When vanadium on W's site in free-standing monolayer WSe2 (2H) under 2% biaxial compression is calculated with HSE06, the most stable charge state for E_F at midgap is -1 e, the highest stable charge state is 0.00 e and the q_min (stable charge states) is -1 e.
We ran r²SCAN+rVV10 on the Au adatom on freestanding monolayer 2H-MoS2 under 2% biaxial tensile strain and found that its most stable charge state for E_F at midgap is 0.00 e.